First-principles data

[DFT-r2SCAN] InAu₂Sr₂ (space group P4/mbm): interband ε2 (3 eV) = 5.2, interband ε2 (5 eV) = 4.9
[DFT-r2SCAN] RhMg₂GeSi (space group C2/m): interband ε2 (3 eV) = 17, interband ε2 (5 eV) = 7.5
[DFT-r2SCAN] ZnMg₂Sc (space group Cmcm): interband ε2 (0.5 eV) = 75, interband ε2 (0.75 eV) = 39, interband ε2 (1 eV) = 28, interband ε2 (1.25 eV) = 24, interband ε2 (1.5 eV) = 23, interband ε2 (2 eV) = 18
[DFT-r2SCAN] Ga₆Er (space group P4/nbm): interband ε2 (0.5 eV) = 47, interband ε2 (0.75 eV) = 40, interband ε2 (1 eV) = 39, interband ε2 (1.25 eV) = 44, interband ε2 (1.5 eV) = 50, interband ε2 (2 eV) = 37
[DFT-r2SCAN] Mg₅LaCa₂ (space group I4/mmm): interband ε2 (3 eV) = 7.0, interband ε2 (5 eV) = 3.0
[DFT-r2SCAN] ZnCaSrGe (space group F-43m): interband ε2 (3 eV) = 8.7, interband ε2 (5 eV) = 4.0
[DFT-r2SCAN] InPt₅As (space group P4/mmm): interband ε2 (3 eV) = 14, interband ε2 (5 eV) = 6.9
[DFT-r2SCAN] HfNb5 (space group Cmmm): interband ε2 (3 eV) = 17, interband ε2 (5 eV) = 16
[DFT-r2SCAN] LaPdIn6 (space group P4/mmm): interband ε2 (3 eV) = 15, interband ε2 (5 eV) = 4.7
[DFT-r2SCAN] Ni4Zn3Sn (space group I4/mmm): interband ε2 (0.5 eV) = 41, interband ε2 (0.75 eV) = 13, interband ε2 (1 eV) = 11, interband ε2 (1.25 eV) = 16, interband ε2 (1.5 eV) = 15, interband ε2 (2 eV) = 10
[DFT-r2SCAN] Pd₂MgCa₂ (space group C2/c): interband ε2 (0.5 eV) = 84, interband ε2 (0.75 eV) = 41, interband ε2 (1 eV) = 28, interband ε2 (1.25 eV) = 21, interband ε2 (1.5 eV) = 16, interband ε2 (2 eV) = 8.2
[DFT-r2SCAN] Al₄AgSr (space group Cmcm): interband ε2 (3 eV) = 13, interband ε2 (5 eV) = 4.0